Calculated properties

V8Ag7O24 in P1; r²SCAN (remark: the magnetic order is undecided); magnetic moment 0.03 μB/atom